We ran r2SCAN meta-GGA on a (100)-oriented surface of orthorhombic ordered W₀.₅Mo₀.₅Si₂ [Cmmm] (slab thickness = 6.7 Å) and found that its electronic density of states near the Fermi level (within about 0.2 eV) is 0.569 states/eV per atom.